{"formula": "InGaO₃", "sg": "R3c, No. 161", "lab value": "InGaO3 (β-Ga2O3 type, C2/m): band gap 3.3 eV (approximate)", "xc": "DFT (PBE)", "calculated band gap [eV]": 1.44}
{"formula": "MnZnS2", "sg": "Cm", "xc": "RPBE", "calculated band gap [eV]": 1.19}
{"formula": "Sn₂GeSi", "sg": "P4̄m2, No. 115", "case": "[110] axis strained by +1%, remaining dimensions unchanged", "xc": "PBE0", "calculated band gap [eV]": 1.13}
{"formula": "La₂FeAlO₆", "sg": "R3̄, No. 148", "case": "+0.8% biaxial strain parallel to (0001)", "xc": "DFT (PBEsol)", "remark": "doubtful: the run may have ended in a false, metastable or unconverged electronic or spin state", "calculated band gap [eV]": 0.00}
{"formula": "In₃GaAlP₅", "sg": "Imm2, No. 44", "case": "+1.8% shear deformation between [100] and [010]", "xc": "DFT (PBEsol)", "calculated band gap [eV]": 1.05}
{"formula": "Cd₂TeSe", "sg": "P4̄m2, No. 115", "case": "under biaxial strain of -3.6% in the (110) plane, other dimensions fixed", "xc": "HSE06@PBE", "calculated band gap [eV]": 1.27}
{"formula": "WMoO6", "sg": "Pmm2", "case": "+3% uniaxial strain along [100]", "xc": "HSE06@PBE", "calculated band gap [eV]": 1.78}
{"formula": "BaSrTi₂O₆", "sg": "P4/mmm, No. 123", "case": "-0.75% [001] uniaxial strain", "lab value": "Ba0.5Sr0.5TiO3 (alloy, Pm-3m): optical gap 3.05 eV (film, spin-coated at 5500 rpm on Si, annealed at 850 C, Tauc plot from reflectance)", "xc": "DFT (PBE)", "calculated band gap [eV]": 1.77}